Simulation summary

Within r2SCAN meta-GGA, B20 RuGe in P213 is found to have an enthalpy of formation of -0.3 eV atom⁻¹.